Simulation summary

compound  system  theory  remark  result
breaking of the Si-N bond in a cluster model of SiCN, Si(NH$_{2}$)$_{3}$-N(CH$_{3}$)SiH$_{3}$, by HF with H$_{3}$O⁺ participation in the aqueous phase  3 further explicit waters, etchant at 1 mol/L, its parts already together, associative path  ωB97M-V/SMD//B3LYP-D4  this method missed its lab check  relative electronic energy of the first intermediate (adduct, separated reactants = 0) -136.9 kJ/mol; second-step (2 H transfers) transition-state electronic energy relative to the reactants at infinite separation -129.7 kJ/mol; electronic energy of adduct INT3 minus the sum of the electronic energies of the isolated reactants -189.4 kJ/mol
HCl attack on a GaCl$_{2}$(H$_{2}$O)-PH$_{2}$ cluster representing GaP with Ga–P bond rupture in aqueous medium  3 further explicit waters, etchant at 1 mol/L, its parts already together, a path on which the metal first binds the new group  ωB97M-V/SMD//B3LYP-D4  this method missed its lab check; includes the metal's uptake of water; the metal may hold too few waters  electronic energy of the first intermediate relative to the separated reactants (with the bond whole and no new group other than water on the metal) -66.7 kJ/mol